Simulation summary

| compound | space group | case | theory | remark | result |
|---|---|---|---|---|---|
| Be$_3$O$_4$Zn | No. 121 | (100) surface, 8.0 Å thick layer | HSE06 | - | computed E$_g$ (direct) 2.004 eV |
| Al$_3$PdRh$_2$Zr$_3$ | No. 189 | (10-10) surface, 6.2 Å thick layer | r2SCAN | - | mean density of states in a window of roughly ±0.2 eV centred on E$_F$ 0.915 states/eV per atom |
| Hf3N | P6322 | neutral N vacancy, 24-atom cell | PBEsol | - | mean density of states in a window of roughly ±0.4 eV centred on E$_F$ 0.649 states/eV per atom |
| 1T-Ta2CS2 | P-3m1 | sheet, 1 layer | r2SCAN+rVV10 | - | mean density of states in a window of roughly ±0.2 eV centred on E$_F$ 0.268 states/eV per atom |
| AlCo$_3$NbNi$_3$ | No. 38 | Ga replacing Al, on 1 of 4 sublattice sites | r2SCAN | - | lattice constant a 4.148 Å; lattice constant b 4.994 Å; lattice constant c 8.995 Å; average nearest-neighbor distance at the 12-coordinate dopant site 2.554 Å; relative change in volume per atom 0.111 % |
| Cu2In | Cmcm | neutral O interstitial, 36-atom cell | r2SCAN | - | mean density of states in a window of roughly ±0.4 eV centred on E$_F$ 0.268 states/eV per atom |
| CHf$_2$Se MAX phase | - | neutral antisite Se on the C sublattice, supercell of 32 atoms | TM | - | mean density of states in a window of roughly ±0.4 eV centred on E$_F$ 0.289 states/eV per atom |
| Al$_4$CuNiRh$_6$ | No. 139 | - | TM | - | net magnetization 0.14 Bohr magnetons per atom |
| CaGeZn | No. 187 | - | MACE-MPA-0 (machine-learned potential) | - | bulk modulus K 46 GPa |
| Ba$_5$O$_6$Sr | No. 12 | - | r2SCAN | - | atomic volume 20.6 A^3/atom |
| H$_4$PtSr$_2$ | No. 139 | Rh replacing Pt, on 1 of 5 sublattice sites | r2SCAN+rVV10 | - | M$_{tot}$ per cell 1 Bohr magnetons |
| ordered Mg$_{0.5}$Cd$_{0.5}$S$_{0.5}$Se$_{0.5}$ | No. 31 | (100) surface, 6.2 Å thick layer | PBEsol | - | specific surface energy 0.46 J/m^2 |
| GeSi11 | R3 | neutral Si vacancy (site 3 of 7), 48-atom cell | HSE06 | - | computed ε(lowest unoccupied) − ε(highest occupied) 0.000 eV; M$_{tot}$ per cell 2 Bohr magnetons; maximum atom-resolved spin moment 0.272 Bohr magnetons |
| Fe$_2$NiPdPt$_2$ | No. 8 | - | HSE12 | - | computed band gap 0.00 eV |
| fergusonite LuNbO4 | C2/c | Na substituting for Nb, 1 in 4 | r2SCAN+rVV10 | - | computed ε(lowest unoccupied) − ε(highest occupied) 1.075 eV |
| Zr4ZnIn | C2/m | (110) surface, 14.5 Å film | HSE06 | - | mean density of states in a window of roughly ±0.2 eV centred on E$_F$ 0.443 states/eV per atom |
| Ni9Ge2As | P4/mmm | Si substituting for Ge, 1 in 8 | MACE-MPA-0 (machine-learned potential) | - | energy of substitution -0.64 eV |
| RuSe$_8$Ta$_3$ | No. 8 | I replacing Se (site 2 of 4), on 1 of 16 sublattice sites | optB88-vdW | doubtful: a reported test of magnetic order or of stability may not show what is said of it | mean density of states in a window of roughly ±0.4 eV centred on E$_F$ 0.335 states/eV per atom |
| MnCo2CSn | P4/mmm | - | HSE06 | doubtful: the cells may be in different spin or electronic states, so their differences needn't come from the stated change | mean density of states in a window of roughly ±0.4 eV centred on E$_F$ 0.273 states/eV per atom; spin polarisation near the Fermi level -40.24 %; maximum atom-resolved spin moment 3.050 Bohr magnetons |
| BiF$_5$Sr | No. 15 | (010) surface, 8.0 Å thick layer | WC | doubtful: it includes the strain energy of another functional's geometry | specific surface energy 0.53 J/m^2 |
| γ-GaSe | - | Ir replacing Se (site 1 of 2), on 1 of 14 sublattice sites | HSE06 | doubtful: it includes the strain energy of another functional's geometry | energy of substitution 3.80 eV |
| Sc5Ag4Al | P4/mmm | (110) surface, 7.2 Å film | HSE12 | doubtful: it includes the strain energy of another functional's geometry | specific surface energy 1.33 J/m^2 |
| AlMg$_3$Sr$_4$ | No. 123 | neutral Al interstitial, pure-element reservoirs, 32-atom supercell | MS-B86bl | doubtful: it includes the strain energy of another functional's geometry | ΔE$_f$ 1.06 eV |
| Mo$_3$Se$_7$TeV | No. 156 | Sb replacing Se (site 7 of 7), dopant: Sb, 14.3% | LDA | - | mean density of states in a window of roughly ±0.4 eV centred on E$_F$ 0.461 states/eV per atom; M$_{tot}$ per cell 0.001 Bohr magnetons; maximum atom-resolved spin moment 0.001 Bohr magnetons; spin polarisation near the Fermi level -2.36 % |